First-principles data

According to r²SCAN, an O atom (bonded to 3 Ga; 2.65 Å from the defect) at an O vacancy holding one H (charge -1; as H on metal; the missing O was bonded to 3 Ga; nearest metals Ga at 1.7 Å, Ga at 1.9 Å, Ga at 2.2 Å, Ga at 2.7 Å and Ga at 3.2 Å) in amorphous Ga2O3 (remark: not checked against measurements; a learned potential made the glass; metals trap two of the electrons, and in HSE06 such forms are almost never as stable as charge +1; without the cell's charged background, about 0.2 eV higher per unit of positive charge; with the core hole its sign may differ) has an initial-state O 1s binding-energy shift (relative to its element's mean in the defect-free film) of -0.28 eV and an initial-state O 1s binding-energy shift (relative to the same atom without the defect) of -0.33 eV.
At the r2SCAN-D4/SMD//B3LYP-D4 level, Si–O bond cleavage in Si(OH)F2-OSiH3 (a cluster model of SiO2) by HCl in aqueous solution (1 M pre-complexed etchant, +3 explicit H2O, associative route) (remark: this method missed its lab check) shows a Gibbs energy barrier at 25 °C (largest rise from the reactants or any minimum reached first) of 89.0 kJ/mol and a log10 of the Eyring rate per bond in s⁻¹ (25 °C, 1 mol/L of preassociated etchant) of -2.8.